Computed values

Compound	Symmetry	System	Theory	Result
CaBi7V8O32	P1	gap: HSE06, wavelength: 589, thickness: 500	r2SCAN with independent particles and HSE06's gap	spread of the absorption onset energy E_onset between polarisations 0.05 eV; absorption coefficient at 589 nm 2.14 per μm; maximum theoretical power conversion efficiency (PCE) of a solar absorber layer 500 nm thick 28.2 %; independent-particle electronic dielectric constant 5.88
Hf3YN5(130)	Cmcm	-	PBEsol	surface energy σ 1.62 J/m2
TlZr2ScB5	P-3m1	-	r2SCAN	density 7.19 g/cm^3; energy above the convex hull of competing phases 45 meV atom⁻¹; E_coh 6.24 eV/atom; total density of states (TDOS) at EF 0.29 per eV per atom
BaLaZr2AsO5	P4/nmm	-	r2SCAN	density 5.94 g/cm^3; energy above the convex hull of competing phases 103 meV atom⁻¹; E_coh 6.62 eV/atom